{"formula": "Ba3Fe2InO9", "sg": "P-3m1", "xc": "r²SCAN+rVV10", "average DOS within approximately ±0.4 eV of the Fermi level [states/eV per atom]": 0.142, "spin polarization near EF [%]": 60.18, "maximum atom-resolved spin moment [μB]": 3.010}
{"formula": "Au3SnSb2", "sg": "I4/mmm", "case": "Mg substituting for Sn, 1 in 5", "xc": "DFT (PBEsol)", "average DOS within approximately ±0.4 eV of the Fermi level [states/eV per atom]": 0.430}
{"formula": "intermetallic Pd2CuSn", "sg": "P4/mmm", "case": "gallium-on-tin substitution (Ga_Sn), 1 in 8", "xc": "DFT (PBEsol)", "average DOS within approximately ±0.4 eV of the Fermi level [states/eV per atom]": 0.441}
{"formula": "Hf5VC2N4", "sg": "P3m1", "xc": "DFT (r2SCAN)", "average DOS within approximately ±0.4 eV of the Fermi level [states/eV per atom]": 0.324}
{"formula": "TiWMo2Co12", "sg": "P-6m2", "case": "Ta substituting for Mo, 1 in 6", "xc": "DFT (r2SCAN)", "average DOS within approximately ±0.4 eV of the Fermi level [states/eV per atom]": 0.843}
{"formula": "Hf2TiSnS4Se4", "sg": "C2/m", "xc": "r²SCAN+D3(BJ)", "average DOS within approximately ±0.4 eV of the Fermi level [states/eV per atom]": 0.147, "E_mix (ref. HfTiS2Se2 and HfSnS2Se2, both P2/m) [meV/atom]": 21.65}
{"formula": "NbWS3Se", "case": "atomically thin sheet", "xc": "DFT (r2SCAN)", "average DOS within approximately ±0.4 eV of the Fermi level [states/eV per atom]": 0.398}
{"formula": "intermetallic SrAu2Ga2", "sg": "P4/nmm", "case": "neutral gold-site vacancy (V_Au) (4-fold site), 30-atom cell", "xc": "BEEF-vdW", "average DOS within approximately ±0.4 eV of the Fermi level [states/eV per atom]": 0.470}
{"formula": "NbVCu2Ge4", "sg": "P4mm", "case": "Ta substituting for V, 1 in 4", "xc": "r²SCAN+rVV10+SOC", "average DOS within approximately ±0.4 eV of the Fermi level [states/eV per atom]": 0.264}
{"formula": "intermetallic Y3Ir2RhZn3", "sg": "P-62m", "case": "palladium-on-iridium substitution (Pd_Ir), 8.33% Pd", "xc": "optPBE-vdW", "average DOS within approximately ±0.4 eV of the Fermi level [states/eV per atom]": 0.503}
{"formula": "V4Ni5", "sg": "I4/mmm", "case": "Zn substituting for Ni (next to 8 Ni and 4 V), 1 in 15", "xc": "BEEF-vdW", "average DOS within approximately ±0.4 eV of the Fermi level [states/eV per atom]": 1.151}
{"formula": "intermetallic MgY2Pd3Al4", "sg": "P-4m2", "case": "neutral palladium-site vacancy (V_Pd) (8-fold site), 40-atom cell", "xc": "vdW-DF-cx", "average DOS within approximately ±0.4 eV of the Fermi level [states/eV per atom]": 0.587}
{"formula": "La2HfRuAs2O2", "sg": "P-4m2", "xc": "DFT (PBEsol)", "average DOS within approximately ±0.4 eV of the Fermi level [states/eV per atom]": 0.270}
{"formula": "tantalum molybdenum silicide Ta7MoSi4", "sg": "Immm", "case": "close pair", "xc": "MS0", "average DOS within approximately ±0.4 eV of the Fermi level [states/eV per atom]": 0.611}
{"formula": "intermetallic Pd6ZnIn5", "sg": "C2/m", "case": "silver-on-palladium substitution (Ag_Pd) (next to 7 In, 6 Pd and 1 Zn), 1 in 12", "xc": "DFT (PBEsol)", "average DOS within approximately ±0.4 eV of the Fermi level [states/eV per atom]": 0.325}
{"formula": "HfWN", "sg": "P3m1", "case": "neutral Hf vacancy, 27-atom cell", "xc": "r²SCAN+SOC", "average DOS within approximately ±0.4 eV of the Fermi level [states/eV per atom]": 0.404}
{"formula": "lanthanum rhodium aluminum germanide La3RhAl3Ge2", "sg": "P31m", "case": "neutral germanium on the aluminum site (Ge_Al), 27-atom cell", "xc": "vdW-DF2", "average DOS within approximately ±0.4 eV of the Fermi level [states/eV per atom]": 0.471}
{"formula": "intermetallic RuNi2Al3", "sg": "P-3m1", "case": "germanium-on-aluminum substitution (Ge_Al) (next to 6 Ni and 2 Ru), 1 in 18", "xc": "hybrid DFT (HSE06)", "average DOS within approximately ±0.4 eV of the Fermi level [states/eV per atom]": 0.373}
{"formula": "barium yttrium palladium oxide Ba2YPdO6", "sg": "Fm-3m", "xc": "hybrid DFT (HSE06)", "average DOS within approximately ±0.4 eV of the Fermi level [states/eV per atom]": 0.710}
{"formula": "Ni2Zr3Ge4", "sg": "C2/m", "xc": "DFT (PBEsol)", "average DOS within approximately ±0.4 eV of the Fermi level [states/eV per atom]": 0.498}
{"formula": "intermetallic YHg3", "sg": "P6_3/mmc", "case": "silver-on-mercury substitution (Ag_Hg), 1 in 18", "xc": "DFT (PBEsol)", "average DOS within approximately ±0.4 eV of the Fermi level [states/eV per atom]": 0.524}
{"formula": "titanium molybdenum germanide TiMo5Ge2", "sg": "P-4m2", "case": "neutral molybdenum-site vacancy (V_Mo) (next to 2 Ti), 32-atom cell", "xc": "DFT (PBEsol)", "average DOS within approximately ±0.4 eV of the Fermi level [states/eV per atom]": 0.545}
{"formula": "intermetallic Ca2Au3Zn6", "sg": "P31m", "case": "neutral gold self-interstitial (Au_i), 33-atom cell", "xc": "r²SCAN+SOC", "average DOS within approximately ±0.4 eV of the Fermi level [states/eV per atom]": 0.365}
{"formula": "intermetallic Sc3RuCo2Sn3", "sg": "P-62m", "case": "bismuth-on-tin substitution (Bi_Sn), 1 in 9", "xc": "hybrid DFT (HSE06)", "average DOS within approximately ±0.4 eV of the Fermi level [states/eV per atom]": 0.272, "spin polarization near EF [%]": -5.80, "total magnetization of the cell [μB]": 6.611, "maximum atom-resolved spin moment [μB]": 1.797}